First-principles data

r2SCAN+rVV10 run on Cl/Si(100)-(2×1) with Cl-Si-Si-Cl dimers, etch step (*Si)2(*SiCl)Si• + CH3F(g) → (*Si)2(*SiCl)SiF + CH3(g) (the dangling bond taking F from CH3F), periodic slab with a lateral area of 1.18 nm² finished: ZPE correction to the activation energy from the adsorbed state = -0.06 eV, zero-point vibrational energy (ZPVE) contribution to the transition state energy relative to isolated reactants = -0.04 eV, ZPE correction to the reactant adsorption energy = 0.02 eV, zero-point energy correction to the reaction energy from separated reactants to separated products = -0.18 eV
r2SCAN+rVV10 run on α-cristobalite SiO2(101) with 4.9 Si-H per nm², etch step (*O)3SiH + H2O(g) → (*O)3Si(OH) + H2(g) (H2O replacing H), periodic slab with a lateral area of 1.63 nm² finished: ZPE correction to the activation energy from the adsorbed state = -0.08 eV, zero-point vibrational energy (ZPVE) contribution to the transition state energy relative to isolated reactants = -0.02 eV, ZPE correction to the reactant adsorption energy = 0.06 eV, zero-point energy correction to the reaction energy from separated reactants to separated products = -0.16 eV